Simulation summary

Task: estimate the VASP (PBEsol, Makov-Payne) result for three-coordinated fluorine next to tin and zirconium in polar-phase HfO<sub>2</sub> with Δμ(O) set to −3 eV.
Answer: first-electron trap depth 1.33 eV, vertical trap depth of the first electron 2.44 eV and binding energy -0.135 eV